Calculated properties

At the r2SCAN meta-GGA level, a C3TaV5(010) slab (space group #12) shows a work function of 3.5 eV.

According to r2SCAN+U, Mn(SO4)F (space group C2/c) has a magnetization M of 0.0 Bohr magnetons per atom.

According to r2SCAN meta-GGA, Ag4F16K3Tl (space group #89) has a ΔH_f of -1.9 eV/atom.

According to r2SCAN meta-GGA, In2N3Sc2 (space group #164) (no spin) has a ΔH_f of -1.2 eV/atom.

At the r2SCAN+rVV10 level, IrO5Ta (space group #62) shows a mass per unit volume of 10.60 g/cc, an E_compound − E_competing phases of 23 meV per atom, a cohesive energy of 6.28 eV/atom and a density of states at the Fermi level of 0.12 per eV per atom.

At the r2SCAN+U level, CuFeO5Sc2 (space group #194) shows an energy gain ΔE of the spin-spiral (SS) state vs. the lowest collinear state of 15.9 meV per magnetic atom, a modulation period of the spiral spin structure of 5 Å, a canting angle from collinear alignment of the spin spiral's closest spins that rotate relative to each other of 60 deg and a magnitude of the spin-spiral wave vector q of 733 ° per nm.

At the HSE06 hybrid DFT level, Fe3Li4Na9O27Ti5Zr3 (space group #1) shows a calculated direct band gap of 3.33 eV.

According to r2SCAN+U, Ba2CuO6Ta (space group #225) has a magnetization M of 0.0 Bohr magnetons per atom.

According to r2SCAN meta-GGA, AlF7Pb (space group #4) has a mean atomic volume of 12 Å^3/atom.

At the r2SCAN+rVV10 level, MoGeBi (space group Cccm) shows a mean atomic volume of 22 Å^3/atom.

According to DFT (PBEsol), a C3CoZr3(120) slab (space group #47) has a surface energy of 1.8 J/m².

According to r2SCAN+U, a Cr2F15LiRe2(101) slab (space group #15) has an ionization potential of 6.8 eV.

According to r2SCAN meta-GGA, CrHf3N5 (space group #8) has a mass per unit volume of 10.00 g/cc and an E_compound − E_competing phases of 45 meV per atom.

According to r2SCAN meta-GGA, Ge2N (space group #9) has a magnetization M of 0.0 Bohr magnetons per atom.

According to r2SCAN meta-GGA, a MgNi3Pd4(114) slab (space group #123) has a work function of 4.6 eV.

According to r2SCAN meta-GGA, FeIr3Mn5 (space group #63) has a bulk elastic modulus of 165 GPa.